First-principles data

a-Si3N4 slab terminated by NH2 (4.3 nm⁻²) and NH (4.3 nm⁻²), reaction [C5H7O2]* + Hf(NEtMe)4 → NEtMe* + [C5H7O2]Hf(NEtMe)3 (Hf(NEtMe)4 = tetrakis(ethylmethylamido)hafnium) at a full inhibitor layer of acetylacetone (enol) (bound by Hacac + NH2* → C5H7O2* + NH3; 3.4 per nm²), 10 Pa gas pressure, 1.16 nm² cell; transition-state theory on rev-vdW-DF2//r2SCAN+rVV10 (remark: not checked against measurements; from a constrained structure, not a true saddle; its edge-sharing tetrahedra may be unusually reactive; one patch of a glass that a learned potential made; other bonds change too; the final products' energy is unknown; the slab has a lower form; with estimated vibrations); log10(r_net / s⁻¹) per site at 150 °C, competing reactions neglected: -67.6; log10(r_net / s⁻¹) per site at 250 °C, competing reactions neglected: -55.6; log10(r_net / s⁻¹) per site at 350 °C, competing reactions neglected: -47.5
amorphous SiO2 with 4.1 OH/nm², reaction O-[C3H9Si]* + Ru(acac)2(CO)2 → O-Ru(acac)(CO)2* + [C3H9Si]acac (Ru(acac)2(CO)2 = bis(acetylacetonato)dicarbonylruthenium) at a full inhibitor layer of (dimethylamino)trimethylsilane (bound by SiMe3(NMe2) + H* → SiC3H9* + C2H7N; 2.8 per nm²), 10 Pa gas pressure, 1.45 nm² cell; transition-state theory on rev-vdW-DF2//r2SCAN+rVV10 (remark: not checked against measurements; from a constrained structure, not a true saddle; one patch of a glass that a learned potential made; the final products' energy is unknown; the slab has a lower form; with estimated vibrations); log10(r_net / s⁻¹) per site at 150 °C, competing reactions neglected: -44.0; log10(r_net / s⁻¹) per site at 250 °C, competing reactions neglected: -36.4; log10(r_net / s⁻¹) per site at 350 °C, competing reactions neglected: -31.2
clean Ru(0001), reaction RuO4 → RuO3* + O* at a full inhibitor layer of butyl(dimethylamino)dimethylsilane (bound by SiMe2(nBu)(NMe2) → SiC8H20N* + ½ H2; 1.9 per nm²), 10 Pa gas pressure, 1.57 nm² cell; transition-state theory on r2SCAN+rVV10 (remark: not checked against measurements; an unconfirmed saddle; the inhibitors move aside, over an unknown barrier; with estimated vibrations); log10(r_net / s⁻¹) per site at 150 °C, competing reactions neglected: 4.3; log10(r_net / s⁻¹) per site at 250 °C, competing reactions neglected: 4.3; log10(r_net / s⁻¹) per site at 350 °C, competing reactions neglected: 4.2
bare W(110), reaction HfCl4 → HfCl3* + Cl* at a full inhibitor layer of butanal (bound by butanal → C4H7O* + ½ H2; 4.0 per nm²), less one molecule per cell,, 1.48 nm² cell, gas at 10 Pa; transition-state theory on rev-vdW-DF2//r2SCAN+rVV10 (remark: not checked against measurements; the product can fall back, so it assumes a further step that takes 1 s; with estimated vibrations); log10(r_net / s⁻¹) per site at 150 °C, competing reactions neglected: 3.4; log10(r_net / s⁻¹) per site at 250 °C, competing reactions neglected: 2.9; log10(r_net / s⁻¹) per site at 350 °C, competing reactions neglected: 2.5
amorphous HfO2 with 6.7 OH per nm², reaction [C5H7O2]* + HfCl4 → Cl* + [C5H7O2]HfCl3* at a full inhibitor layer of acetylacetone (enol) (bound by Hacac + OH* → C5H7O2* + H2O; 3.3 per nm²), 1.19 nm² cell, gas at 10 Pa; transition-state theory on ωB97M-V//r2SCAN+rVV10 (remark: not checked against measurements; from a constrained structure, not a true saddle; in the adsorbed product the ligand only bridges to the surface; one patch of a glass that a learned potential made; the product can fall back, so it assumes a further step that takes 1 s; the top may be a constrained point on the way into the layer; with estimated vibrations); log10(r_net / s⁻¹) per site at 150 °C, competing reactions neglected: 4.1; log10(r_net / s⁻¹) per site at 250 °C, competing reactions neglected: 3.4; log10(r_net / s⁻¹) per site at 350 °C, competing reactions neglected: 0.7
clean Mo(110), reaction MoCp2H2 → C10H11Mo* + H* (by C-H scission; MoCp2H2 = bis(cyclopentadienyl)dihydridomolybdenum) at a full inhibitor layer of (dimethylamino)trimethylsilane (bound by SiMe3(NMe2) → SiC5H14N* + ½ H2; 2.0 per nm²), 10 Pa gas pressure, 1.54 nm² cell; transition-state theory on optB88-vdW//r2SCAN+rVV10 (remark: not checked against measurements; from a constrained structure, not a true saddle; the inhibitors move aside, over an unknown barrier; the top may be a constrained point on the way into the layer; with estimated vibrations); log10(r_net / s⁻¹) per site at 150 °C, competing reactions neglected: -1.2; log10(r_net / s⁻¹) per site at 250 °C, competing reactions neglected: -1.2; log10(r_net / s⁻¹) per site at 350 °C, competing reactions neglected: -1.1